Calculated properties

formula  symmetry  case  functional  remark  result
alpha-quartz SiO2  P3221  N on O's site, charge +1, spin 1, about C1 symmetry, nucleus: O with 2 Si at 1.58 to 1.63 Å, 2.67 Å from the atom with the most spin  DD-PBE0 on HSE06 geometries  HSE06, which gave the structure, may spread the hole too far  ¹⁷O A_iso -1.24 MHz; axial component of the ¹⁷O hyperfine tensor, (A∥ − A_iso)/2 -2.91 MHz; ¹⁷O quadrupole coupling constant -5.48 MHz; net spin within the atom's Voronoi cell 0.032 electrons
alpha-Al2O3  R-3c  N on O's site next to interstitial H, charge -1, spin 1/2, about C1 symmetry, nucleus: O with 4 Al at 1.85 to 1.94 Å and 1 H at 2.03 Å, 2.03 Å from the atom with the most spin  DD-PBE0 on HSE06 geometries  this charge is never the stable one  ¹⁷O A_iso -42.0 MHz; axial component of the ¹⁷O hyperfine tensor, (A∥ − A_iso)/2 -9.21 MHz; ¹⁷O quadrupole coupling constant 2.20 MHz; net spin within the atom's Voronoi cell 0.050 electrons
indium gallium zinc oxide (InGaZnO₄)  P2/m, no. 10  Al_Ga–Fᵢ, Ga and Zn ordered in rows, charge +2, spin 3/2, about C1 symmetry, nucleus: O with 1 Ga at 1.85 Å and 1 Al at 1.96 Å, with the most spin  DD-PBE0 on HSE06 geometries  -  ¹⁷O A_iso -16.2 MHz; axial component of the ¹⁷O hyperfine tensor, (A∥ − A_iso)/2 -38.1 MHz; ¹⁷O quadrupole coupling constant -12.1 MHz; net spin within the atom's Voronoi cell 0.737 electrons
monoclinic zirconium oxide  P2₁/c, no. 14  V_Zr, charge -3, spin 1/2, about C1 symmetry, nucleus: O with 2 Zr at 2.06 to 2.12 Å and 1 O at 2.20 Å, with the most spin  DD-PBE0 on HSE06 geometries  this charge is never the stable one  ¹⁷O A_iso -39.4 MHz; axial component of the ¹⁷O hyperfine tensor, (A∥ − A_iso)/2 -118 MHz; ¹⁷O quadrupole coupling constant -12.6 MHz; net spin within the atom's Voronoi cell 0.772 electrons
monoclinic gallia  -  Cr_Ga, charge +2, spin 1/2, on the Ga site with 4 O at a mean 1.84 Å, about Cs symmetry, nucleus: O with 1 Cr at 1.71 Å and 2 Ga at 1.92 to 2.13 Å, 1.71 Å from the atom with the most spin, mean of 2 alike  hybrid DFT (HSE06)  -  ¹⁷O A_iso 4.75 MHz; axial component of the ¹⁷O hyperfine tensor, (A∥ − A_iso)/2 -9.98 MHz; net spin within the atom's Voronoi cell -0.002 electrons; s-orbital spin population in the atom's PAW sphere -0.001 electrons; Np↑ − Np↓ in the atom's PAW sphere -0.014 electrons
ordered Hf₀.₅Zr₀.₅O₂  Pc, no. 7  La_Zr, polar orthorhombic phase, Hf and Zr in alternate (001) planes, charge 0, spin 1/2, about C1 symmetry, nucleus: O with 1 Hf at 2.08 Å, 1 O at 2.08 Å, 1 Zr at 2.12 Å and 1 La at 2.32 Å, with the most spin  r²SCAN on HSE06 geometries  a lower, rearranged state exists; in a test radical the isotropic part was over 25% off the all-electron value  ¹⁷O A_iso -82.7 MHz; axial component of the ¹⁷O hyperfine tensor, (A∥ − A_iso)/2 -81.5 MHz
monoclinic HfO2  P21/c  Cr on Hf's site, charge 0, spin 1, about C1 symmetry, nucleus: O with 1 Cr at 2.06 Å and 3 Hf at 2.17 to 2.26 Å, 2.06 Å from the atom with the most spin  r²SCAN on HSE06 geometries  in a test radical the isotropic part was over 25% off the all-electron value  ¹⁷O A_iso 0.34 MHz; axial component of the ¹⁷O hyperfine tensor, (A∥ − A_iso)/2 2.21 MHz
HfSiO4  I41/amd  N on O's site, charge +2, spin 1/2, about C1 symmetry, nucleus: O with 1 Si at 1.60 Å and 2 Hf at 2.14 to 2.31 Å, 2.8 Å from the atom with the most spin  DD-PBE0 on HSE06 geometries  a lower, rearranged state exists  ¹⁷O A_iso -3.72 MHz; axial component of the ¹⁷O hyperfine tensor, (A∥ − A_iso)/2 -4.48 MHz; ¹⁷O quadrupole coupling constant -2.84 MHz; net spin within the atom's Voronoi cell 0.023 electrons